Simulation summary

non-crystalline Al<sub>2</sub>O<sub>3</sub> layer over a non-crystalline InGaZn<sub>4</sub>O<sub>7</sub> underlayer, O vacancy (charge +2; 1.0 Å into the amorphous InGaZn4O7 from the interface; nearest its centre are Zn at 2.1 Å, O at 2.6 Å and O at 2.8 Å) in a stack; PBEsol on HSE06 geometries (remark: atoms' shifts narrowly missed their lab check; one small model of the interface; includes a wider rearrangement of the stack); initial-state O 1s binding-energy shift caused by the defect (one atom 3.4 Å from the defect's centre) 0.03 eV; initial-state Al 2p binding-energy shift caused by the defect (one atom 3.5 Å from the defect's centre) 0.03 eV; initial-state O 1s binding-energy shift caused by the defect (one atom 3.6 Å from the defect's centre, the lower in value of 2 sorts there) 0.11 eV; initial-state O 1s binding-energy shift caused by the defect (one atom 3.6 Å from the defect's centre, the higher in value of 2 sorts there) 0.57 eV